DFT results

Au$_{2}$PdTa$_{3}$ in P4/mmm, same cell size and shape as Ta$_{3}$PdPt$_{2}$ by optB88-vdW -> D(E) averaged from about 0.2 eV below to about 0.2 eV above E$_{F}$ 0.624 states/eV per atom